crystal	space group	system	functional	remark	result
orthorhombic SrMgSn	Pnma, No. 62	hole transport	HSE06+SOC	-	thermopower at 300 K for a doping level of 1e+18 cm⁻³ -16 μV K⁻¹; thermopower at 300 K for a doping level of 1e+19 cm⁻³ 26 μV K⁻¹; thermopower at 300 K for a doping level of 1e+20 cm⁻³ 54 μV K⁻¹; thermopower at 300 K for a doping level of 1e+21 cm⁻³ 22 μV K⁻¹
cubic Sr6SnO8	Fm-3m, No. 225	conduction electrons	HSE06+SOC	-	thermopower at 300 K for a doping level of 1e+18 cm⁻³ -376 μV K⁻¹; thermopower at 300 K for a doping level of 1e+19 cm⁻³ -188 μV K⁻¹; thermopower at 300 K for a doping level of 1e+20 cm⁻³ -56 μV K⁻¹
monoclinic Ca4O3F2	C2/m, No. 12	conduction electrons	r2SCAN+SOC	-	thermopower at 300 K for a doping level of 1e+18 cm⁻³ -422 μV K⁻¹; thermopower at 300 K for a doping level of 1e+19 cm⁻³ -230 μV K⁻¹; thermopower at 300 K for a doping level of 1e+20 cm⁻³ -81 μV K⁻¹; thermopower at 300 K for a doping level of 1e+21 cm⁻³ -37 μV K⁻¹
orthorhombic SrMgSi	Pnma, No. 62	hole transport	HSE06+SOC	-	thermopower at 300 K for a doping level of 1e+18 cm⁻³ 431 μV K⁻¹; thermopower at 300 K for a doping level of 1e+19 cm⁻³ 245 μV K⁻¹; thermopower at 300 K for a doping level of 1e+20 cm⁻³ 114 μV K⁻¹; thermopower at 300 K for a doping level of 1e+21 cm⁻³ 34 μV K⁻¹
lanarkite (dilead oxide sulfate)	-	conduction electrons	r2SCAN+SOC	-	thermopower at 300 K for a doping level of 1e+18 cm⁻³ -462 μV K⁻¹; thermopower at 300 K for a doping level of 1e+19 cm⁻³ -267 μV K⁻¹; thermopower at 300 K for a doping level of 1e+20 cm⁻³ -102 μV K⁻¹; thermopower at 300 K for a doping level of 1e+21 cm⁻³ -23 μV K⁻¹
perovskite strontium cerium oxide	-	conduction electrons	r2SCAN+SOC	The electrons are so heavy that they may hop rather than move in bands, which the calculation assumes	thermopower at 300 K for a doping level of 1e+18 cm⁻³ -840 μV K⁻¹; thermopower at 300 K for a doping level of 1e+19 cm⁻³ -642 μV K⁻¹; thermopower at 300 K for a doping level of 1e+20 cm⁻³ -443 μV K⁻¹; thermopower at 300 K for a doping level of 1e+21 cm⁻³ -244 μV K⁻¹
monoclinic SrGe2O5	C2/c, No. 15	conduction electrons	HSE06+SOC	-	thermopower at 300 K for a doping level of 1e+18 cm⁻³ -358 μV K⁻¹; thermopower at 300 K for a doping level of 1e+19 cm⁻³ -172 μV K⁻¹; thermopower at 300 K for a doping level of 1e+20 cm⁻³ -49 μV K⁻¹
orthorhombic Sr3Al2N4	Pnna, No. 52	conduction electrons	r2SCAN+SOC	-	thermopower at 300 K for a doping level of 1e+18 cm⁻³ -367 μV K⁻¹; thermopower at 300 K for a doping level of 1e+19 cm⁻³ -181 μV K⁻¹; thermopower at 300 K for a doping level of 1e+20 cm⁻³ -54 μV K⁻¹